Simulation summary

ZrNb3Fe4P4 (Pm) by r2SCAN meta-GGA => V/N 12.9 Å3/atom
BaAu₂P₄ (Fddd, #70) by HSE06 hybrid DFT => computed width of the largest electronic gap close to E_F 0.693 eV, computed highest occupied to lowest unoccupied eigenvalue gap 0.693 eV
Hf2Zr2C3 (P-1), (001) surface, 11.2 Å film by r²SCAN+SOC => WF 3.11 eV
wolframite-type gallium tantalate by r²SCAN+rVV10 => E_form -2.75 eV atom⁻¹
ScIrCoIn (F-43m, #216), (110) surface plane, 8.9 Å thick film by r²SCAN+rVV10 => WF 4.31 eV
AgInBi (Immm, #71), (001) surface plane, 11.7 Å thick film by r2SCAN meta-GGA (remark: doubtful) => average DOS within approximately ±0.2 eV of the Fermi level 0.546 states/eV per atom
TaSi2 (P3112), Bi substituting for Si, 1 in 18 by DFT (PBEsol) => average DOS within approximately ±0.4 eV of the Fermi level 0.315 states/eV per atom
K₂HfTaO₆ (Fm-3m, #225), Rb-for-K substitution, site fraction 1/8 by optB88-vdW => average DOS within approximately ±0.4 eV of the Fermi level 0.479 states/eV per atom